First-principles data

Q: What does HSE06@PBE give for BiF12Li2P in P-1?
A: The calculated VBM–CBM gap is 4.66 eV.

Q: What does rev-vdW-DF2 give for Cs4I12SnZr in R-3m ((11-20) in-plane biaxial strain of +1.5%)?
A: The calculated VBM–CBM gap is 0.56 eV.

Q: What does DFT (r2SCAN) give for HfMoN2 in P-6m2 (-1.6% uniaxial deformation along [1-100])?
A: The calculated VBM–CBM gap is 0.00 eV.

Q: What does DFT (PBEsol) give for IrMn3N in Pm-3m ((001) in-plane biaxial strain of +0.5%) (remark: doubtful)?
A: The calculated VBM–CBM gap is 0.00 eV.